When Sn2Ge3SeTe4 [R3m] is calculated with HSE06, the length of lattice vector a is 4.241 Å, the unit cell dimension c is 55.25 Å, the theoretical density is 6.048 g/cm³, the mean nearest-neighbour distance is 2.867 Å and the shortest interatomic distance is 2.833 Å.